At the ωB97M-V/C-PCM//B3LYP-D4 level, the aqueous reaction NH2OH + Ga(OH)2(OGa(OH)2(H2O))(H2O) → Ga(OH)2(ONH2)(H2O) + Ga(OH)3(H2O) (undissociated molecules at 1 mol/L in pure water, no explicit solvent) (remark: checked against only a few measurements) shows a ΔG_rxn at 25 °C of 20.2 kJ mol⁻¹. According to RPBE + dilute-defect thermodynamics with r2SCAN vibrations, a copper vacancy (Va_Cu) in copper (Cu) in Fm-3m, #225 (remark: the same calculation in r2SCAN missed its lab check on diffusion in compounds, but not in pure metals) has a log10 ceq (per lattice site) at 400 °C of -7.1. According to HSE06//r2SCAN+rVV10, a rearranged form of amorphous InGaZnO4 with OH, after adsorbing 3.4 HCl per nm² (1.16 nm² cell) (remark: a rebuilt layer, which a real surface needn't reach; one patch of a glass that a learned potential made) has a valence band edge of the top half of the slab, referenced to the vacuum level of -8.34 eV and a lowest unoccupied eigenvalue of the upper half of the slab, aligned to the vacuum level of -3.85 eV. According to r2SCAN+rVV10, a free-standing (101) slab of polar orthorhombic (Pca21) HfO2 with 4 cation layers (Ps along c, 1×2 surface mesh, O²⁻ added to and removed from the positive and negative faces respectively, 1 each per 73 Å² cell) (remark: not checked against measurements; it may have no barrier to the lower form; only metastable) has a cation-plane spacing d(1–2), numbered inwards from the face at the positive end of the polarisation of 1.630 Å, a cation-plane spacing d(2–3), numbered inwards from the face at the positive end of the polarisation of 1.883 Å and a cation-plane spacing d(3–4), numbered inwards from the face at the positive end of the polarisation of 1.675 Å. According to harmonic transition-state theory on rev-vdW-DF2, the reaction Ru(cod)* + O* → Ru* + cyclo[CH(O)CH2CH2CHCHCH2CH2CH]* on Ru(0001) (cod: 1,5-cyclooctadiene) (remark: this method missed its lab check on barriers; the saddle is only one stage's, and another may be higher; the barrier may be too low, as DFT didn't follow the whole path; DFT didn't follow the whole path) has a log10 of the forward rate coefficient in s⁻¹ per surface site at 200 °C, for unit coverages of the reactants of -15.3, a log10 of the forward rate coefficient in s⁻¹ per surface site at 300 °C, for unit coverages of the reactants of -10.5, a log10 of the forward rate coefficient in s⁻¹ per surface site at 400 °C, for unit coverages of the reactants of -7.1 and a log10 kb (s⁻¹ per site, unit coverages) at 300 °C of -1.9. According to optB88-vdW//rev-vdW-DF2, loss of one H atom from adsorbed HCO to the surface, forming CO* and H*, on Si-terminated CoSi2(111) (remark: not checked against measurements) has a reaction energy for separately adsorbed reactants and products of -0.53 eV. According to r2SCAN+rVV10, Sr-substituted polar orthorhombic HfO2 with Sr on 3.12% of cation sites and 1.56% of the O sites vacant to compensate it (Hf31SrO63 SQS (one configuration), (111) film strained biaxially by +1%, collective polarization reversal, o-t-o path) (remark: the tetragonal structure is distorted) has a mean distance moved by the anions relative to the cations of 0.517 Å and an effective anion charge averaged over the switching path of -1.95 e. According to r2SCAN+rVV10, the P4mm polymorph of PbZr0.5Ti0.5O3 in the bulk (ordered alloy, stress-free) (remark: not checked against measurements) has a spontaneous polarization normal to (001) of 84.5 μC/cm². At the transition-state theory on optB88-vdW//r2SCAN+rVV10 level, the reaction [C6H5N]H* + Hf(NMe2)4 → [C6H5N]Hf(NMe2)3* + HNMe2 (Hf(NMe2)4 = tetrakis(dimethylamido)hafnium) at a full inhibitor layer of aniline (bound by aniline + OH* → C6H6N* + H2O; 4.5 per nm²), less one molecule per cell, on amorphous Al2O3 with 7.2 OH per nm² (1.11 nm² cell, gas at 10 Pa) (remark: not checked against measurements; one patch of a glass that a learned potential made; the slab has a lower form; with estimated vibrations) shows a common logarithm of the net per-site reaction rate in s⁻¹ at 150 °C, competition from other reactions ignored of -16.6, a common logarithm of the net per-site reaction rate in s⁻¹ at 250 °C, competition from other reactions ignored of -14.7 and a common logarithm of the net per-site reaction rate in s⁻¹ at 350 °C, competition from other reactions ignored of -13.3. At the CCSD(T)//ωB97X-D3(BJ) level, the gas-phase dissociation RhS → Rh + S (remark: not checked against measurements; some of this molecule's thresholds have a large triples correction; a ground state's spin is unsure; an atom's spin-orbit lowering may be too small) shows a 0 K bond dissociation energy of 3.55 eV. At the rev-vdW-DF2 level, NO adsorbed on bare Ti(0001) (coverage 0.84 per nm², intact) (remark: the same calculation in r2SCAN+rVV10 missed its lab check; the program warned about an electronic state; at best metastable, as a reacted form is lower in r2SCAN+rVV10) shows an adsorption energy E_ads (negative = exothermic) of -5.90 eV. According to scalar-relativistic r2SCAN, a single gas-phase pair of neutral O and Mg atoms (lowest-energy state found, ratio of the interatomic potential to the unscreened nuclear repulsion) (remark: not checked against measurements) has a screening function at r = 0.7 Å of 0.0448, a screening function at r = 0.8 Å of 0.0332, a screening function at r = 0.9 Å of 0.0250, a screening function at r = 1 Å of 0.0177, a screening function at r = 1.1 Å of 0.0111 and a screening function at r = 1.2 Å of 0.00603. At the PBEsol ΔSCF on r2SCAN+rVV10 geometries level, a surface Al atom (bonded to 6 Ni and 4 Al, and to O of the adsorbate; 0.1 Å above the adsorbate-free surface's top heavy atom; one of 4 alike) beside reacted O2 (split into 2 × O (on Al and Ni)) on pristine NiAl (110) facet (adsorbed at an areal density of 1.08/nm²) (remark: its lab check passed, but had no case like this; other products may be lower) shows an aluminum 2p3/2 core-electron binding energy shift (ΔCEBE) from the same level in the substrate of 0.28 eV. According to ωB97M-V//r2SCAN+rVV10, the ligand transfer F* + GeCl4 → Cl* + GeFCl3, which hands Cl to a top In atom (originally bonded to 6 F) on InF3(01-12) surface (lateral cell area of 1.17 nm²) (remark: r2SCAN+rVV10 missed its lab check on barriers) has an E(TS) − E(adsorbed state) of 0.30 eV, a transition-state energy relative to the separated reactants of -0.17 eV, a reverse barrier from the adsorbed products of 0.44 eV and an overall barrier height with desorption, max(Ej − Ei) for state j after state i of 0.37 eV. According to rev-vdW-DF2, AbA/BcB/CaC/AbA/BcB-stacked 5L WS2 (anion positions in capital letters, lowest atomic plane first) (remark: not checked against measurements) has an electrostatic potential offset of layer 2 relative to layer 1 (averaged over each layer's atoms, layers labelled from the bottom) of -52.2 mV, an electrostatic potential offset of layer 3 relative to layer 2 (averaged over each layer's atoms, layers labelled from the bottom) of -61.1 mV, an electrostatic potential offset of layer 4 relative to layer 3 (averaged over each layer's atoms, layers labelled from the bottom) of -61.2 mV and an electrostatic potential offset of layer 5 relative to layer 4 (averaged over each layer's atoms, layers labelled from the bottom) of -68.8 mV. According to PBEsol + non-self-consistent spin-orbit coupling on rescaled r2SCAN geometries, a freestanding 3-nm-thick (100)-oriented thin film of molybdenum (Mo) in Im-3m, #229 (19-monolayer film, J ∥ [001], 300 K) (remark: not checked against measurements) has a ballistic electrical conductance per unit width with a rigid -0.2 eV shift of the Fermi level of 32.6 G₀/nm, a ballistic electrical conductance per unit width with a rigid -0.1 eV shift of the Fermi level of 29.0 G₀/nm, a ballistic electrical conductance per unit width with a rigid +0.1 eV shift of the Fermi level of 31.8 G₀/nm and a ballistic electrical conductance per unit width with a rigid +0.2 eV shift of the Fermi level of 35.6 G₀/nm. At the rev-vdW-DF2//r2SCAN+rVV10 level, tricarbonyl(trimethylenemethane)ruthenium adsorbed on a full inhibitor layer of benzotriazole (bound by benzotriazole + NH2* → C6H4N3* + NH3; 3.4 per nm²) on non-crystalline Si3N4 with 4.3 surface NH2 and 4.3 surface NH per square nanometer (lateral cell area: 1.16 nm²) (remark: not checked against measurements; one patch of a glass that a learned potential made; the slab has a lower form) shows an E_ads of the molecule (negative = bound) of -0.51 eV. At the harmonic transition-state theory on r2SCAN+rVV10//rev-vdW-DF2 level, the reaction SiF3* → SiF2* + F* on Ni/Si-terminated NiSi(111) (remark: the same calculation in rev-vdW-DF2 missed its lab check on barriers) shows a log10(k1/s⁻¹), forward step, T = 200 °C of 6.0, a log10(k1/s⁻¹), forward step, T = 300 °C of 7.2, a log10(k1/s⁻¹), forward step, T = 400 °C of 7.9 and a log10 kb (s⁻¹ per site, unit coverages) at 300 °C of 4.3. According to rev-vdW-DF2//r2SCAN+rVV10, the reaction RuCpEt(CO)2 → Ru(C5H5)Et(CO)* + CO (RuCpEt(CO)2 = dicarbonyl(cyclopentadienyl)(ethyl)ruthenium) on Si(100) (2×1) reconstructed surface with every dimer atom capped by one H (lateral cell area: 1.18 nm²) (remark: not checked against measurements) has a reaction energy from the separated reactants to the adsorbed products of 0.29 eV, a net reaction energy with reactants and products at infinite separation of 0.44 eV and a by-product desorption energy of 0.15 eV. At the LAK on r2SCAN geometries level, an O atom (bonded to 2 Ga and 1 Zn; 2.83 Å from the defect) at an O vacancy (charge +2; the missing O was bonded to 1 In, 2 Ga and 1 Zn; nearest metals Ga at 2.4 Å, Zn at 2.5 Å, In at 2.5 Å, Ga at 2.8 Å and Ga at 3.6 Å) in amorphous In-Ga-Zn-O (In:Ga:Zn = 1:2:1) (remark: such values missed their lab check; a learned potential made the glass) shows a C_Q(¹⁷O) of 5.11 MHz. At the TASK on r2SCAN+rVV10 geometries level, 2H-MoS2:Ta (P63/mmc, [Ta] = 3.7×10²⁰ cm⁻³, 2% of Mo sites) (ordered uncharged dopants in a bulk layered crystal, r2SCAN+rVV10-optimized lattice of the undoped material, spin-orbit effects ignored) (remark: the same calculation in HSE06 missed its lab check; the band edge that is followed isn't the host's outermost in this method) shows a computed bandgap shift upon doping, measured between the host-like band edges of -0.032 eV. At the scalar-relativistic r2SCAN level, a single gas-phase pair of neutral Ni and La atoms (lowest-energy electronic solution found) shows an energy of the second-lowest electron configuration found relative to the lowest at r = 1.6 Å of 0.28 eV, an energy of the second-lowest electron configuration found relative to the lowest at r = 1.8 Å of 0.02 eV and an energy of the second-lowest electron configuration found relative to the lowest at r = 2 Å of 0.17 eV. According to r2SCAN+rVV10, Sc-doped rocksalt AlN with 16.7% of the cation sites substituted (0 GPa, Al40Sc8N48 quasirandom supercell, single configuration) (remark: this method missed its lab check) has an energy above the wurtzite phase of 194.5 meV per formula unit. According to rev-vdW-DF2//r2SCAN+rVV10, the reaction O-H* + RuCp2 → O-Ru(C5H5)* + CpH (RuCp2 = bis(cyclopentadienyl)ruthenium) on wz-CoO(0001) with 5.7 bridging OH nm⁻², as a model of the native oxide on cobalt (lateral cell area: 1.40 nm²) (remark: not checked against measurements; this method nearly closes the oxide's gap) has a reaction energy from the separated reactants to the adsorbed products of 0.36 eV, a net reaction energy with reactants and products at infinite separation of 1.26 eV, a reaction energy between isolated reactants and isolated products, surface annealed of 1.14 eV and a by-product desorption energy of 0.90 eV.